Simulation summary

bilayer with CdPSe₃ on top of In2Se3-oct by r2SCAN+rVV10 with HSE06 band edges -> conduction band offset (CdPSe₃ relative to In₂Se₃-oct) 1.492 eV
bilayer with WTeSe on top of Mo₀.₅W₀.₅Te₂ by r2SCAN+rVV10 with HSE06 band edges -> conduction band offset (WTeSe relative to Mo₀.₅W₀.₅Te₂) -0.231 eV
bilayer with HfSe₃ on top of HfSe₂ by r2SCAN+rVV10 with HSE06 band edges -> conduction band offset (HfSe₃ relative to HfSe₂) 0.115 eV
SbI3 on PbFI by r2SCAN+rVV10 with HSE06 band edges -> conduction band offset (SbI₃ relative to PbFI) 0.135 eV